Task: estimate the PBE+U result for Ni6K2O7 (P4_2/mnm, #136).
Answer: volume 12.2 Å^3/atom

Task: estimate the DFT-PBEsol result for kesterite-type CZTS (+1% biaxial strain in the (001) plane).
Answer: strain energy per atom 0.915 meV/atom and mean in-plane stress (negative in compression) 0.829 GPa

Q: What does SevenNet-0 (machine-learned potential) give for VNb3O8 (P2/m, #10) (-3% biaxial strain in the (001) plane)?
A: The strain energy per atom is 9.736 meV/atom and the mean in-plane stress (negative in compression) is -4.202 GPa.

Task: estimate the HSE06@PBE result for AlTlO2 (Fd-3m, #227) (on the lattice of CsAlO2).
Answer: calculated direct band gap 3.710 eV